When CuMoO4-III (P-1, #2) is calculated with HLE17 (remark: not the ground state), the net spin moment is 0.17 μB/atom.
We ran r²SCAN on CoNi2 (I4/mmm, #139) (-0.5% biaxial strain in the (001) plane) and found that its net spin moment is 1.08 μB/atom.
We ran LDA on Co3CuAl2 (P4mm) (+1.5% biaxial strain in the (001) plane) and found that its net spin moment is 0.38 μB/atom.
When Co4TaW (Cmmm, #65) (on the lattice of TaWMo4) is calculated with HSE12s, the net spin moment is 1.21 μB/atom.